Simulation summary

Calculations on Nb substituting for Ta (site 1 of 3) in TaSe2 in P-6m2 (1 in 12) with r2SCAN+D3(BJ) yield a ΔE_sub of -0.18 eV.
With HSE06, we obtain for a hafnium substitutional on titanium (site 2 of 2) in Ba₂LaTi₃O₉ in P2/m (1 in 6) a ΔE_sub of -0.40 eV.
With LDA (VWN), we obtain for a neutral niobium vacancy in Nb₂PtGa₃ in P6₃/mmc (36-atom cell) an electronic DOS in a window of about ±0.4 eV centered on the Fermi energy of 0.455 states/eV per atom.
Calculations on a neutral arsenic vacancy (3-fold site) in As₂Se₃ in C2/m (30-atom cell, As-rich) with PBEsol+D3(BJ) (remark: doubtful: it includes the strain energy of another functional's geometry) yield a defect formation enthalpy ΔH_f of 2.49 eV.
Calculations on AlBN₂(010) surface in Pc (11.3 Å film) with r2SCAN+rVV10 yield an IP of 5.23 eV.
Calculations on CoPt₃(110) surface in P4/mmm (7.7 Å film) with PBEsol yield a work function Φ of 5.46 eV.
Calculations on a slab model of the (010) surface of NbPd₂ (about 10 Å thick, with Ni for the outermost Pd) with HSE06 yield a work function Φ of 4.15 eV.
With TM, we obtain for MgLa2Ni4Sb3 in P-4m2 an electronic DOS in a window of about ±0.4 eV centered on the Fermi energy of 0.587 states/eV per atom.
Calculations on Ca2AgO6I in R3 with PBEsol yield a lattice constant a of 5.729 Å and a c-axis length of 15.17 Å.
Measurements on NdPt (phase not stated) find a formation enthalpy of -208.8 kJ/mol (298 K, high temperature calorimetry). With MS-B86bl, we obtain for CrB-type NdPt (remark: doubtful: it includes the strain energy of another functional's geometry) an E_form of -1.19 eV atom⁻¹.
Calculations on a neutral tantalum antisite on the vanadium site in TaVW₄ in P4/mmm (24-atom cell) with r2SCAN yield an electronic DOS in a window of about ±0.4 eV centered on the Fermi energy of 0.457 states/eV per atom.
Calculations on a silver substitutional on platinum in MgPt₂In in P4/mmm (1 in 16) with vdW-DF-cx yield an electronic DOS in a window of about ±0.4 eV centered on the Fermi energy of 0.346 states/eV per atom.
With r2SCAN, we obtain for KIBr6 in C2/m a theoretical largest E_g near the Fermi energy of 1.362 eV and a theoretical HOMO-LUMO gap of 1.362 eV.
With WC, we obtain for Au₄MgIn₇ in Fd3̄m (far pair) an electronic DOS in a window of about ±0.4 eV centered on the Fermi energy of 0.336 states/eV per atom.
Calculations on Co₂PdNi(112̄0) surface in P6̄m2 (3.8 Å film) with HISS (remark: doubtful: the cells may be in different spin or electronic states, so their differences needn't come from the stated change) yield a work function Φ of 4.40 eV.
Calculations on Rb₂MgClBr₃(100) surface in Immm (12.5 Å film) with r2SCAN yield a surface energy γ of 0.21 J/m2.